{"formula": "Fe_In near the a-HfO2/a-In2O3 interface", "case": "3.0 Å from interface 1 on the amorphous In2O3 side", "xc": "TASK", "remark": "one site in one model; a metastable level in HSE06; the glass itself may hold the carrier", "transition level above valence band of amorphous In2O3 (+1/0) [eV]": 0.89}